Computed values

monoclinic In5S7 (C2/m); r2SCAN; density of states at the Fermi level: 0.092 per eV per atom
tetragonal Nb2WCr (P4/mmm); r2SCAN; density of states at the Fermi level: 0.86 per eV per atom
tetragonal Y2IrCu3Ge4 (P-4m2); r2SCAN; density of states at the Fermi level: 0.35 per eV per atom
monoclinic In2Ga3Bi (C2/m); r2SCAN; density of states at the Fermi level: 0.38 per eV per atom
hexagonal ordered Sr0.5Ca0.5Sn3 (P-6m2); r2SCAN; density of states at the Fermi level: 0.44 per eV per atom
L11 PtAg; r2SCAN; density of states at the Fermi level: 0.39 per eV per atom
monoclinic Y2Ga5 (C2/m); r2SCAN; density of states at the Fermi level: 0.24 per eV per atom
orthorhombic Ta7Mo5 (Cmmm); r2SCAN; density of states at the Fermi level: 0.77 per eV per atom